Simulation summary

crystal	space group	system	functional	remark	result	lab value
orthorhombic SrZnF₄	Cmc2₁, No. 36	-	r²SCAN	-	density 4.638 g/cm³; mean distance to the nearest neighbour 2.073 Å; lattice constant a 4.013 Å; lattice constant b 14.55 Å; lattice constant c 5.619 Å; mean distance from the Sr site to its 9 nearest neighbours 2.602 Å	-
hexagonal ZrMoN₂	P6̄m2, No. 187	-0.75% (0001) biaxial strain	DFT-LDA	-	density of states within about 0.2 eV of the Fermi level 0.265 states/eV per atom	-
orthorhombic InGa₂As₃	Imm2, No. 44	-	GGA-PBE	-	formation energy -0.30 eV per atom	-
monoclinic Ge₆SeTe₅	Cm, No. 8	-2% (001) biaxial strain	DFT-LDA	-	volume 24.9 Å³ per atom	-
rhombohedral CrTa₃N₄	R3̄m, No. 166	-	MACE-MPA-0 (machine-learned potential)	-	elastic constant C11 332.2 GPa; elastic constant C12 219.4 GPa; elastic constant C13 271.6 GPa; elastic constant C33 375.6 GPa; elastic constant C44 101.7 GPa	-
β-Si3N4	P63/m	-3% uniaxial strain along [1-100]	GFN1-xTB (tight binding)	-	lowest optical phonon at the zone centre (negative if imaginary) 137.8 cm⁻¹	-
orthorhombic NbW₂MoSe₈	Pmm2, No. 25	-	GFN1-xTB (tight binding)	without LO-TO splitting	highest zone-center phonon 300 cm⁻¹	-
orthorhombic Hf₃SnO₈	Pmm2, No. 25	-	GGA-PBE	-	formation energy -3.00 eV per atom	-
hexagonal Sc₂BiAlO₆	P6̄m2, No. 187	under an applied pressure of 16 GPa	DFT-LDA	-	lattice constant a 3.445 Å; density 6.093 g/cm³; mean distance to the nearest neighbour 1.972 Å; mean distance from the Bi site to its 5 nearest neighbours 2.098 Å	-
MgCd4Te5	Imm2	+3.6% biaxial strain in the (010) plane	GGA-PBE	-	mean in-plane stress, positive in tension 2.062 GPa	-
monoclinic Ni₃Sn₂Sb₂	Cm, No. 8	-1.6% (001) biaxial strain	GGA-PBE	-	density of states within about 0.2 eV of the Fermi level 0.403 states/eV per atom	-
SnGeSi4O12	C2	+1% biaxial strain in the (001) plane	GGA-PBE	-	electron effective mass 0.67 electron masses	-
monoclinic CoCu₂Ni	Cm, No. 8	-	optB88-vdW	-	formation energy 0.09 eV per atom	-
chalcopyrite zinc germanium diarsenide	-	-	SevenNet-0 (machine-learned potential)	-	elastic constant C44 21.00 GPa; Poisson's ratio (Hill average) 0.364; longitudinal speed of sound in a polycrystal 3.991 km/s; transverse speed of sound in a polycrystal 1.844 km/s; elastic Debye temperature 215.8 K	transverse speed of sound 2.73 km/s, Debye temperature 263 K (from elastic constants)
tetragonal ordered Sc₀.₅Al₀.₅N	P4/mmm, No. 123	+3% (100) biaxial strain	PW91	-	hole mass (harmonic mean over directions) 0.268 m_e; energy relative to the unstrained cell 27.16 meV/atom; mean in-plane stress, positive in tension 13.86 GPa	-
BaVO2S	Pmm2	+2.25% uniaxial strain along [010]	r²SCAN	-	density of states within about 0.2 eV of the Fermi level 0.293 states/eV per atom; spin polarisation near the Fermi level 99.00 %; largest spin moment on one atom 1.000 μB	-